V2WC2 [P6_3mc]
functional: DFT (r2SCAN)
net moment: 0.00 μB/atom

MnTi3N4 [I4/mmm]
functional: DFT (r2SCAN)
net moment: 0.00 μB/atom

Ti2ReCo2Be [P4/mmm]
functional: DFT (r2SCAN)
net moment: 0.00 μB/atom

rock-salt HfC [Fm-3m]
functional: r2SCAN+rVV10
net moment: 0.00 μB/atom